DFT results

bare Ge(100), with buckled dimers (p(2×2)), surface Ge atom (bonded to 3 Ge, and to O of the adsorbate; 0.6 Å below the adsorbate-free surface's top heavy atom) beside the adsorbed product of the step AlMe2(OiPr) → AlMe(OiPr)* + Me*, coverage 0.78 per nm² / HSE06 ΔSCF on r2SCAN+rVV10 geometries (remark: its lab check passed, but had no case like this; a 3p hole stands in for the 3d one; the product may have lower forms) / core-level Ge 3d5/2 binding energy (from the vacuum level of the adsorbate-free surface, calibrated to one measured line) 34.40 eV / core-level Ge 3d5/2 binding-energy shift (relative to the substrate's own line) 0.58 eV